Simulation summary

At the transition-state theory on rev-vdW-DF2//r²SCAN+rVV10 (no better than guessing on published processes) level, the initial uptake of tricarbonyl(2,3-dimethylbutadiene)ruthenium after the inhibitor trimethoxy(propyl)silane (100 Pa; a layer with a one-molecule gap in each cell wherever it stays) on bare Ru(0001) against SiOCH (modelled by methylated amorphous SiO2 with 2.8 Si-CH3 and 1.4 OH per nm²) (partial pressure of the precursor: 10 Pa) (remark: this method missed its lab check on sticking probabilities; first steps on ideal surfaces, not a film's selectivity; one patch of a glass that a learned potential made; the limits are for a further step that takes 1 s or no time; the slab may have a lower form; this approach missed its lab check on selectivity; uptake on Ru(0001) is rough; uptake on SiOCH may be too low) shows a lower limit of the common logarithm of the Ru(0001)-to-SiOCH uptake-rate ratio at 250 °C of 12.6, a lower limit of the common logarithm of the Ru(0001)-to-SiOCH uptake-rate ratio at 350 °C of 11.6, an upper estimate of log10 of the uptake rate on Ru(0001) relative to SiOCH at 250 °C of 15.0 and an upper estimate of log10 of the uptake rate on Ru(0001) relative to SiOCH at 350 °C of 14.0.